DFT results

With r²SCAN, we obtain for cubic TaC a theoretical bandgap energy of 0.00 eV.
Calculations on the (101̄3) surface plane of Tc₃MoSc₂ in P6₃/mmc, No. 194 with r²SCAN yield a surface energy of 2.38 J/m2.
Calculations on Ti₂O₃ in C2/m, No. 12 (spin-orbit: if heavy) with isotropic Eliashberg theory in r2SCAN yield a superconducting Tc within the isotropic approximation to Eliashberg theory of 1.7 K.
Calculations on V₃Zr₃O in Fd3̄m, No. 227 with r²SCAN yield a bulk modulus of 136 GPa.